First-principles data

AgScSnS3 (space group Pnma) by r²SCAN shifted to the HSE06 gap -> zero-frequency electronic refractive index 2.91, electronic contribution to the dielectric constant 8.49, refractive index at a wavelength of 589 nm 3.35, double refraction at long wavelengths 0.144, birefringence Δn at 589 nm 0.203, threshold energy for direct absorption of 1 per micrometer 2.33 eV